DFT results

a collision-limit estimate on PBE0-D3(BJ) predicts that the gas-phase reaction Zn(NMe2)(OH) → Zn(NMe2) + OH (remark: not checked against measurements) has a log10 of the upper-bound first-order rate constant (s⁻¹) in the high-pressure limit at 200 °C of -26.6, a log10 of the upper-bound first-order rate constant (s⁻¹) in the high-pressure limit at 300 °C of -18.8 and a log10 of the upper-bound first-order rate constant (s⁻¹) in the high-pressure limit at 400 °C of -13.4. a collision-limit estimate on CCSD(T)//PBE0-D3(BJ) predicts that the gas-phase reaction GaCl2(OH) → GaCl2 + OH (remark: not checked against measurements) has a log10 of the upper-bound first-order rate constant (s⁻¹) in the high-pressure limit at 200 °C of -28.8, a log10 of the upper-bound first-order rate constant (s⁻¹) in the high-pressure limit at 300 °C of -20.7 and a log10 of the upper-bound first-order rate constant (s⁻¹) in the high-pressure limit at 400 °C of -15.0. a collision-limit estimate on CCSD(T)//PBE0-D3(BJ) gives the gas-phase reaction B(iBu)3 → B(iBu)2 + iBu (remark: not checked against measurements) a log10 of the upper-bound first-order rate constant (s⁻¹) in the high-pressure limit at 200 °C of -24.4, a log10 of the upper-bound first-order rate constant (s⁻¹) in the high-pressure limit at 300 °C of -16.3 and a log10 of the upper-bound first-order rate constant (s⁻¹) in the high-pressure limit at 400 °C of -10.6. a collision-limit estimate on ωB97M-V//PBE0-D3(BJ) predicts that the gas-phase reaction Ca(OH)2 → Ca(OH) + OH (remark: not checked against measurements) has a log10 of the upper-bound first-order rate constant (s⁻¹) in the high-pressure limit at 200 °C of -33.5, a log10 of the upper-bound first-order rate constant (s⁻¹) in the high-pressure limit at 300 °C of -24.6 and a log10 of the upper-bound first-order rate constant (s⁻¹) in the high-pressure limit at 400 °C of -18.3.